[HSEsol] tetragonal Sc5Co4Ga [No. 123], (110) facet, 8.8 Å film (remark: doubtful): spin polarization ratio near the Fermi energy = -1.35 %
[r²SCAN] tetragonal Ru4FeGa5 [No. 123], (110) facet, 4.2 Å film (remark: doubtful): spin polarization ratio near the Fermi energy = -35.63 %